First-principles data

Formula & Space group & Case & Theory & Result \\
\hline
trigonal Cu$_{9}$CoSb$_{2}$ & P$\bar{3}$m1 & - & MACE-MPA-0 (machine-learned potential) & bulk modulus K 106 GPa \\
orthorhombic TaPd$_{2}$ & Immm & gold atom occupying a palladium lattice site, 1 in 18 & DFT-PBEsol & density of states N(E) averaged over approximately E$_{F}$ ± 0.4 eV 0.571 states/eV per atom \\
CdHg6Te7 & Cm & As substituting for Te (site 6 of 7), 1 in 21 & DFT-r2SCAN & computed highest occupied to lowest unoccupied eigenvalue gap 0.000 eV \\
monoclinic In$_{2}$GaAs$_{3}$ & P2$_{1}$ & neutral gallium-on-indium antisite defect (site 1 of 2), 24-atom cell & DFT-PBEsol & computed highest occupied to lowest unoccupied eigenvalue gap 0.000 eV \\